Computed values

Q: What does transition-state theory on rev-vdW-DF2//r²SCAN+rVV10 give for the reaction Hf(NEtMe)4 → Hf(NEtMe)3* + NEtMe* (Hf(NEtMe)4 = tetrakis(ethylmethylamido)hafnium) on amorphous Al2O3 surface bearing 7.2 OH groups per nm² (2.22 nm² periodic slab, gas held at 10 Pa) (remark: this method missed its lab check on sticking probabilities; includes a surface proton's move; one patch of a glass that a learned potential made; the product can fall back, so it assumes a further step that takes 1 s; the slab has a lower form; with estimated vibrations)?
A: The common logarithm of the net per-site reaction rate in s⁻¹ at 150 °C, competition from other reactions ignored is -4.6, the common logarithm of the net per-site reaction rate in s⁻¹ at 250 °C, competition from other reactions ignored is -7.1, the common logarithm of the net per-site reaction rate in s⁻¹ at 350 °C, competition from other reactions ignored is -8.8 and the common logarithm of the net per-site reaction rate in s⁻¹ at 450 °C, competition from other reactions ignored is -10.1.

Task: estimate the transition-state theory on optB88-vdW//r²SCAN+rVV10 result for the reaction Si-H* + Ru(tmm)(CO)3 → Si-Ru(CO)3(tmm·H)* (Ru(tmm)(CO)3 = tricarbonyl(trimethylenemethane)ruthenium) on dimerized (100) face of Si0.5Ge0.5 (2×1 reconstruction, every dimer atom singly H-terminated) (1.22 nm² periodic slab, gas held at 10 Pa) (remark: r2SCAN+rVV10 missed its lab check on sticking probabilities; from a constrained structure, not a true saddle; one random arrangement of the alloy; with estimated vibrations).
Answer: common logarithm of the net per-site reaction rate in s⁻¹ at 150 °C, competition from other reactions ignored -16.0, common logarithm of the net per-site reaction rate in s⁻¹ at 250 °C, competition from other reactions ignored -13.1, common logarithm of the net per-site reaction rate in s⁻¹ at 350 °C, competition from other reactions ignored -11.0 and common logarithm of the net per-site reaction rate in s⁻¹ at 450 °C, competition from other reactions ignored -9.6